Calculated properties

With Stillinger-Weber (force field), we obtain for Cd5Hg3Te8 [Pm] (Pm order with 54% unlike pairs) an E_rel (reference: Pm ordering, 33% unlike pairs) of -0.011 meV/atom.
Calculations on monoclinic GaAl3N4 [Cm] with PET-MAD-S 1.6 (machine-learned potential) yield an E_rel (reference: Pm ordering, 33% unlike pairs) of -0.570 meV/atom.